Calculated properties

According to r2SCAN+rVV10, the reaction Al* + 3 F* + 3 SiI4(g) → Al vacancy + AlI3(g) + 3 SiFI3(g) at a top Al atom (originally bonded to 3 O and 3 F) on fluorinated α-Al₂O₃(0001) with 15.3 F/nm² (cell area 1.37 nm²) (remark: this method missed its lab check on which materials etch) has an overall reaction energy per atom removed of 4.10 eV. At the HSE06-D3(BJ)//r2SCAN+rVV10 level, the etch reaction NiCl2(s) + Hacac(g) → NiCl(acac)(g) + HCl(g) of NiCl₂(s) (space group R-3m) (remark: only r2SCAN+rVV10 has a lab check's verdict) shows an overall reaction energy per atom removed of 2.29 eV. According to RPBE//r2SCAN+rVV10, the reaction Hf* + 4 F* + 3 H2(g) → Hf vacancy + HfH3F(g) + 3 HF(g) at a top Hf atom (originally bonded to 6 F) on glassy HfF₄ (cell area 1.39 nm²) (remark: r2SCAN+rVV10 missed its lab check on which materials etch; one site of one small amorphous model) has an overall reaction energy per atom removed of 7.19 eV. At the rev-vdW-DF2//r2SCAN+rVV10 level, the etch reaction HfF4(s) + 4 Hacac(g) → Hf(acac)4(g) + 4 HF(g) of HfF₄(s) (space group C2/c) (remark: only r2SCAN+rVV10 has a lab check's verdict) shows an overall reaction energy per atom removed of 2.33 eV. At the ωB97M-V//r2SCAN+rVV10 level, the etch reaction AlF3(s) + CH4(g) → AlF2(CH3)(g) + HF(g) of AlF₃(s) (space group R-3c) (remark: only r2SCAN+rVV10 has a lab check's verdict) shows an overall reaction energy per atom removed of 4.95 eV. At the r2SCAN+rVV10 level, the reaction Zr* + 4 F* + PMe3(g) → Zr vacancy + ZrF4(PMe3)(g) at a top Zr atom (originally bonded to 6 F) on β-ZrF₄ (100) facet (cell area 1.54 nm²) (remark: not checked against measurements) shows an overall reaction energy per atom removed of 2.53 eV. At the ωB97M-V//r2SCAN+rVV10 level, the reaction La* + 3 F* + HCl(g) → La vacancy + LaF2Cl(g) + HF(g) at a top La atom (originally bonded to 9 F) on LaF3(0001) (1.33 nm² cell) (remark: r2SCAN+rVV10 missed its lab check on which materials etch) shows an overall reaction energy per atom removed of 6.49 eV. At the ωB97M-V//r2SCAN+rVV10 level, the etch reaction ZnO(s) + 2 HCl(g) + 2 THF(g) → ZnCl2(THF)2(g) + H2O(g) of ZnO(s) (space group P63mc) (remark: only r2SCAN+rVV10 has a lab check's verdict) shows an overall reaction energy per atom removed of -1.63 eV. At the r2SCAN+rVV10 level, the reaction Hf* + 4 F* + 3 HI(g) → Hf vacancy + HfFI3(g) + 3 HF(g) at a top Hf atom (originally bonded to 5 F and 1 O) on amorphous-phase HfO₂, θ(F) = 6.7 nm⁻² (cell area 1.19 nm²) (remark: this method missed its lab check on which materials etch; one patch of a glass that a learned potential made; the surface is metastable, as it has a lower form) shows an overall reaction energy per atom removed of 5.29 eV.